According to HSEsol, Cl16 Cs4 I3 Na1 Sn8 Te1 (P1) has a V/N of 35.4 Å³ per atom.

According to r2SCAN+rVV10, a (012) slab of As6 Cd5 Si2 (P2₁2₁2₁) (remark: perhaps lowered by a distortion) has a γ_surf of 0.54 J/m2.

At the r2SCAN level, B1 Si3 Y5 (P6₃/mcm) shows a V/N of 22.5 Å³ per atom.

According to r2SCAN, a (331) slab of Co1 Fe2 Ir1 (Fm3̄m) has a work function of 4.54 eV.